DFT results

crystal  space group  theory  remark  mixing energy relative to CdZn₅Se₆ and CdMg₅Se₆ in the P3m1 structure [meV atom⁻¹]
CdMgZn4Se6  P3m1  HSE03  doubtful: it includes the strain energy of another functional's geometry  4.117